formula, case, functional, remark, result
OH-terminated amorphous InGaZnO₄ (6.9 OH nm⁻²), "surface Ga atom (bonded to H and 3 O; 1.0 Å below the adsorbate-free surface's top heavy atom) beside reacted B2H6 (split into B2H5 (on O) and H (on Ga)), adsorption density 0.86 nm⁻²", r2SCAN on r2SCAN+rVV10 geometries, "one small patch, and a learned potential made the glass; the surface is metastable, as it has a lower form; other products may be lower", "Ga Bader charge (ground state) 1.65 e; Ga Bader charge (core-hole state, incl. hole charge) 2.03 e"
hydroxylated β-Ga₂O₃(010) surface with 5.8 terminal and 5.8 bridging OH groups per nm², "surface Ga atom (bonded to 5 O, and to N of the adsorbate; 1.7 Å below the adsorbate-free surface's top heavy atom) beside the adsorbed product of the step O-H* + Hf(NMe2)4 → O-Hf(NMe2)3* + HNMe2, adsorption density 0.73 nm⁻²", r2SCAN on r2SCAN+rVV10 geometries, the product may have lower forms, "Ga Bader charge (ground state) 1.91 e; Ga Bader charge (core-hole state, incl. hole charge) 2.25 e"
wurtzite GaN, "interstitial F atom paired with As on the N site, charge state -1", r²SCAN, -, QTAIM charge of a single Ga atom 0.2 Å away from the defect centre 1.52 e; QTAIM charge of a single N atom 2.0 Å away from the defect centre -1.59 e; average net Bader charge of 2 nitrogen atoms at a distance of 2.1 Å from the defect centre -1.62 e; QTAIM charge of a single Ga atom 3.1 Å away from the defect centre 1.61 e; average net Bader charge of 2 gallium atoms at a distance of 3.2 Å from the defect centre 1.68 e; average net Bader charge of 3 gallium atoms at a distance of 3.5 Å from the defect centre 1.41 e
bare GaAs(110) surface, "surface Ga atom (bonded to 3 As, and to N of the adsorbate; 0.2 Å below the adsorbate-free surface's top heavy atom) beside intact adsorbed SiMe3(NMe2), adsorption density 0.74 nm⁻²", r2SCAN on r2SCAN+rVV10 geometries, -, "Ga Bader charge (ground state) 0.83 e; Ga Bader charge (core-hole state, incl. hole charge) 0.79 e"